Simulation summary

crystal  system  method  remark  result
intermediate formed when WF6 undergoes gas-phase ligand exchange with TiCl4 to yield WClF5 and TiCl3F  singlet state, old and new bonds both present  PBE0-D3(BJ)//ωB97X-D3(BJ)  not checked against measurements  298 K enthalpy referenced to the isolated reactants 56.6 kJ mol⁻¹
interstitial-type O defect near the boundary of non-crystalline Al2O3 on non-crystalline InGaZn4O7  amorphous Al2O3 layer, 5.4 Å away from interface 2, bonded to 1 oxygen when the charge is +2 and to 4 aluminum when it is -2  HSE06 hybrid DFT  one site in one model; this method missed its lab check  isotropic hyperfine coupling constant A_iso of the 17O nucleus with the most spin density, charge state +1 -46.5 MHz